MoO₄P (Cmcm, #63), Mn at the Mo position (Mn_Mo), 1 in 8; r2SCAN+rVV10 (remark: not the ground state); total magnetic moment per cell 25 Bohr magnetons; maximum site-projected spin moment 4.274 Bohr magnetons
MgZn5S5Se (R3m); DFT-r2SCAN; calculated maximum gap around the Fermi energy 2.199 eV; calculated electronic gap between occupied and empty levels 2.199 eV
ordered Ba₀.₅Ca₀.₅ (P4/nmm, #129); DFT-PBEsol; formation enthalpy 0.0 eV per atom
FeGeMn (P31m, #157); r2SCAN+rVV10; N(E) within ~0.4 eV of E_F 0.589 states/eV per atom; spin polarization P close to the Fermi level -65.48 %; maximum site-projected spin moment 3.387 Bohr magnetons